First-principles data

formula  space group  case  functional  remark  solution energy of Au relative to bulk Au [eV]
Mo$_{2}$N  I4$_{1}$/amd, No. 141  Au$_\text{i}$ defect  PBEsol on r2SCAN geometries  not checked against measurements; the host's order may not be its lowest; the perfect host can distort, which makes this less sure; a lower, rearranged form of the interstitial may be missing  5.67